DFT results

(001) Cs2Zn3S4 surface in Ibam; r2SCAN meta-GGA; surface energy σ: 0.28 J/m2